DFT results

CaIrSn3 [I4mm, tetragonal]; r²SCAN+SOC; density of states within about 0.2 eV of the Fermi level: 0.374 states/eV per atom
GaSrY [P4/nmm, tetragonal], point defect Vac_Sr (q = 0), 24-atom supercell; HSE06 hybrid DFT; density of states within about 0.4 eV of the Fermi level: 0.661 states/eV per atom
AgCa2Cu2 [C2/c, monoclinic]; AM05; density of states within about 0.2 eV of the Fermi level: 0.441 states/eV per atom
Mg3Rh4W(100) surface [I4/mmm, tetragonal], 10.9 Å slab; SOGGA (remark: doubtful: it includes the strain energy of another functional's geometry); surface energy: 2.08 J/m²
C3Nb2Zr2 [C2/m, monoclinic]; rVV10 (remark: doubtful: it includes the strain energy of another functional's geometry); energy of formation: -0.73 eV per atom
Al4Cu2Fe [Fmmm, orthorhombic]; DFT (PBEsol); volume: 13.7 Å³ per atom
Hf4N8SnZr [Amm2, orthorhombic]; HSE06 hybrid DFT; density: 10.33 g/cm³; mean distance to the nearest neighbour: 2.142 Å; lattice constant a: 10.48 Å; lattice constant b: 3.091 Å; lattice constant c: 10.29 Å; mean distance from Zr to its 6 nearest neighbours: 2.298 Å
NbMo3S4Se4 [P-6m2], Sb substituting for Mo (next to 3 S and 3 Se), 8.33% Sb; GFN1-xTB (tight binding) (remark: doubtful: it relaxed to a cell whose proportions differ from the given one's by over 8%); density of states within about 0.4 eV of the Fermi level: 0.443 states/eV per atom